When Hf2TaS2Se4 [P3m1] is calculated with rVV10, the energy of formation is -1.20 eV per atom.

When HfTa3Pd2Sb6 [Fmm2] is calculated with DFT (PBEsol), the energy of formation is -0.25 eV per atom.

We ran hybrid DFT (HSE06) on orthorhombic ordered HgS0.2Te0.8 [Imm2] (remark: doubtful: it includes the strain energy of another functional's geometry) and found that its energy of formation is -0.26 eV per atom.

We ran DFT (r2SCAN) on tetragonal Au-Mn-Zn compound AuMn2Zn [I-4m2] (remark: not the ground state) and found that its energy of formation is -0.14 eV per atom.

We ran DFT (PBEsol) on Ga2Al3P3N2 [R3m] and found that its energy of formation is -0.44 eV per atom.

We ran DFT (r2SCAN) on tetragonal CdIn2Te4 (cadmium indium telluride) [I4/m] and found that its energy of formation is -0.41 eV per atom.

We ran AM05 on CdZn3W4S16 [P2] (remark: doubtful: it includes the strain energy of another functional's geometry) and found that its energy of formation is -0.44 eV per atom.

When orthorhombic scandium lead tantalum oxide ScPb2TaO6 [Amm2] is calculated with DFT (PBEsol), the energy of formation is -2.41 eV per atom.